Computed values

| crystal | symmetry | theory | result |
|---|---|---|---|
| Rb5ClF4 | C2/m | r2SCAN+rVV10 | 4p-projected electron count per Rb site in the occupied bands 6.0; barycentre of the filled part of the Rb 4p band referenced to the valence band edge Ev -8.07 eV; 3p-projected electron count per Cl site in the occupied bands 5.8; barycentre of the filled part of the Cl 3p band referenced to the valence band edge Ev -0.40 eV; 2p-projected electron count per F site in the occupied bands 5.8; barycentre of the filled part of the F 2p band referenced to the valence band edge Ev -0.94 eV |
| La6Ge2AsS3 | C2/m | r2SCAN+rVV10 | reflectance at a wavelength of 450 nm 31 %; reflectance at a wavelength of 550 nm 28 %; reflectance at a wavelength of 633 nm 29 %; reflectance at a wavelength of 650 nm 30 % |
| Y5Mg | P4/mmm | r²SCAN | interband part of Im ε(ω) at a photon energy of 0.5 eV 36; interband part of Im ε(ω) at a photon energy of 0.75 eV 28; interband part of Im ε(ω) at a photon energy of 1 eV 28; interband part of Im ε(ω) at a photon energy of 1.25 eV 28; interband part of Im ε(ω) at a photon energy of 1.5 eV 19; interband part of Im ε(ω) at a photon energy of 2 eV 14 |
| La3Ru2Zn4 | C2/m | r²SCAN | dNN(Zn–Zn) 2.49 Å; shortest Ru–Zn bond length 2.54 Å; shortest La–Ru bond length 2.96 Å |
| KTlNbCl6 | P-31c | r2SCAN+rVV10 | average K Bader charge 0.88 e; average Tl Bader charge 0.79 e; average Nb Bader charge 2.20 e; average Cl Bader charge -0.65 e |
| Na3Nd2PmTe6 | C2/m | r2SCAN+rVV10 | energy separation between the two highest valence bands 0.00 eV |
| IrP3O9 | Cc | r²SCAN | ∂Eg/∂p 37.5 meV/GPa; calculated band gap volume deformation potential -2.41 eV; calculated volume deformation potential of the minimum direct band gap -2.41 eV; B 64.2 GPa |
| La2Tc2Cl | P63/mmc | r2SCAN+rVV10 | electric field gradient Vzz at La 1.69 ×10²¹ V/m²; electric field gradient asymmetry η at the lanthanum nucleus 0.00; La quadrupolar coupling magnitude 8.41 MHz; frequency of the uppermost La NQR line 1.80 MHz; electric field gradient Vzz at Tc -4.06 ×10²¹ V/m²; electric field gradient asymmetry η at the technetium nucleus 0.00 |
| Y3ScSe4 | Cmmm | r²SCAN | Y 4d PDOS at EF (states/eV/Y atom) 0.75; Sc 3d PDOS at EF (states/eV/Sc atom) 1.28; Se 4p PDOS at EF (states/eV/Se atom) 0.075 |
| Ni2RhCu2 | C2/m | r²SCAN | average Ni Bader charge 0.07 e; average Rh Bader charge -0.33 e; average Cu Bader charge 0.09 e |
| SrMgCu10 | Pmmm | r²SCAN | density of electronic states at εF 0.30 per eV per atom |
| Rh2Al5 | P63/mmc | r²SCAN | elastic shear modulus 85.2 GPa; Young's modulus of elasticity 213 GPa; Poisson's ratio 0.25; density 5.35 g/cm3; B 142 GPa; universal anisotropy index (5G_V/GR + KV/KR − 6) 0.05 |